Task: estimate the RPBE on r²SCAN geometries result for Ir diffusing by the vacancy mechanism in TiC (titanium carbide) (Fm-3m, cubic) (on Ti's site, paired with a vacancy of Ti) (remark: the same calculation in r2SCAN missed its lab check).
Answer: activation energy of diffusion at a fixed vacancy concentration 5.60 eV

Q: What does HSE06 on r²SCAN geometries give for an O atom (bonded to 2 In and 2 Zn; 3.78 Å from the defect) at interstitial H (charge +1; as a hydroxyl; nearest metals Zn at 2.5 Å, Zn at 2.5 Å, In at 2.6 Å, In at 2.7 Å and In at 2.8 Å) in amorphous In-Ga-Zn oxide (In:Ga:Zn = 1:3:2) (remark: such values missed their lab check; a learned potential made the glass)?
A: The oxygen-17 quadrupolar coupling C_Q is 3.75 MHz.